First-principles data

With DFT-LDA, we obtain for K3HCl2 [P-3m1, no. 164] (-1.5% [11-20] uniaxial strain) a strain energy per atom of 0.375 meV/atom and an axial stress under uniaxial loading (tensile positive) of -0.313 GPa.
With rVV10, we obtain for Br2ICl [C2/m, no. 12] ((001) plane strained biaxially by +3%) (remark: doubtful: it relaxed to a cell whose proportions differ from the given one's by over 8%) a strain energy per atom of 3.216 meV/atom and a mean biaxial stress (tension positive) of 0.539 GPa.
With SevenNet-l3i5+D3(BJ) (machine-learned potential), we obtain for RbGaH4 [F-43m, no. 216] (+1% (111) biaxial strain, out-of-plane dimension fixed) a strain energy per atom of 0.321 meV/atom and a mean biaxial stress (tension positive) of 0.295 GPa.
With r²SCAN+rVV10, we obtain for Pb3S2Se [C2/c, no. 15] ((001) plane strained biaxially by -0.8%) a strain energy per atom of 0.870 meV/atom and a mean biaxial stress (tension positive) of -0.649 GPa.
With GGA-PBEsol, we obtain for InAl4As2Sb3 [Cm, no. 8] (ε = +2% along [010], all other strain components zero) a strain energy per atom of 3.408 meV/atom and an axial stress under uniaxial loading (tensile positive) of 1.965 GPa.
Calculations on monoclinic InTaO4 (-1% [010] uniaxial strain) with r²SCAN+SOC yield a strain energy per atom of 0.649 meV/atom and an axial stress under uniaxial loading (tensile positive) of -1.721 GPa.
Calculations on SrAl2C2 [P-3m1] (-1% biaxial strain in the (0001) plane) with LAK yield a strain energy per atom of 2.891 meV/atom and a mean biaxial stress (tension positive) of -3.190 GPa.
With MEAM (force field), we obtain for V3Ni2 [I4/mmm, no. 139] (ε = +2% along [001], all other strain components zero) a strain energy per atom of 5.353 meV/atom and an axial stress under uniaxial loading (tensile positive) of 6.662 GPa.